DFT results

Task: estimate the r2SCAN+rVV10//rev-vdW-DF2 result for the reaction SiH4* + Br* → SiH3* + HBr* on Si-terminated Mo3Si(110) precovered with 7.4 Br per nm² (1.35 nm² cell) (remark: the same calculation in rev-vdW-DF2 missed its lab check on clean surfaces' barriers; the barrier may be too high, as the path starts above the reactants' lowest state; the layer rearranges into a higher form than its reference, and a lower one may exist; only an estimate, as no saddle converged).
Answer: activation energy relative to the separately adsorbed reactants 3.53 eV